{"compound": "BeRb4P2", "space_group": "R-3m, #166", "system": "(11-20) surface, 8.6 Å film", "method": "PET-MAD-S 1.6 (machine-learned potential)", "surface formation energy [J/m2]": 0.34}